formula & system & theory & remark & Cu 2p3/2 core-level binding energy relative to E$_{F}$ (calibrated against one experimental peak) [eV] & Cu 2p3/2 chemical shift referenced to the substrate's own Cu 2p3/2 line [eV] \\
\hline
bare Cu(111) & surface Cu atom (bonded to 9 Cu, and to N of the adsorbate; 0.2 Å above the adsorbate-free surface's top heavy atom) beside intact adsorbed HNEtMe, coverage 1.14 per nm² & RPBE ΔSCF on r²SCAN+rVV10 geometries & its lab check passed, but had no case like this & 932.49 & -0.32 \\